DFT results

distorted cubic TaN(100) without adsorbates, surface Ta atom (bonded to 5 N, and to Cl of the adsorbate; 0.5 Å below the adsorbate-free surface's top heavy atom; one of 3 alike) beside reacted PCl3 (split into P (on N and Ta) and 3 × Cl (on Ta)), at a coverage of 0.65/nm² by RPBE ΔSCF on r²SCAN+rVV10 geometries (remark: its lab check passed, but had no case like this; the thin slab distorts; the surface is metastable, as it has a lower form; the slab is probably too thin, so it may be 0.4 eV off; its calibration, in a metal, may not carry over; other products may be lower) → binding energy of the Ta 4f7/2 photoemission line (zero at the Fermi level, calibrated using one measured line) 23.97 eV
bare Ta(110), surface Ta atom (bonded to 10 Ta, and to 2 Cl and Ta of the adsorbate; level with the adsorbate-free surface's top heavy atom) beside reacted TaCl5 (split into Cl3Ta (on Ta) and 2 × Cl (on Ta)), coverage 0.81 per nm² by PBEsol ΔSCF on r²SCAN+rVV10 geometries (remark: its lab check passed, but had no case like this; other products may be lower) → binding energy of the Ta 4f7/2 photoemission line (zero at the Fermi level, calibrated using one measured line) 21.95 eV, Ta 4f7/2 binding energy shift relative to the substrate peak 0.38 eV